First-principles data

According to HSE06-D3(BJ)//r2SCAN+rVV10, the reaction O-H* + Ru(tmm)(CO)3 → O-Ru(CO)3(tmm·H)* (Ru(tmm)(CO)3 = tricarbonyl(trimethylenemethane)ruthenium) on methylated amorphous SiO2 with 2.8 Si-CH3/nm² and 1.4 OH/nm² (model of SiOCH) (1.45 nm² of surface per supercell) (remark: r2SCAN+rVV10 missed its lab check on barriers; one patch of a glass that a learned potential made; the saddle may be that of another motion; the slab may have a lower form) has an activation energy from the adsorbed state of 1.14 eV and a saddle-point energy relative to the isolated reactants of 0.44 eV.